First-principles data

NaBa2O (Cmme); GGA-PBEsol; net spin moment 0.0 Bohr magnetons per atom
Li₃Tl (Fm-3m); GGA-PBE; net spin moment 0.0 Bohr magnetons per atom
TiVO₄ (Pc); r2SCAN+U; net spin moment 0.2 Bohr magnetons per atom
Ag12Te5S2 (P1); GGA-PBE; net spin moment 0.0 Bohr magnetons per atom